First-principles data

Q: What does r2SCAN+rVV10 give for Ba12In3O4 (Im-3)?
A: The crystallographic density D_x is 5.19 g/cm^3, the decomposition energy (negative if stable) is 20 meV atom⁻¹, the cohesion energy is 3.84 eV per atom and the density of states at the Fermi energy is 0.55 per eV per atom.

Q: What does r2SCAN give for TiTaN (P3m1)?
A: The net magnetization is 0.0 μB per atom.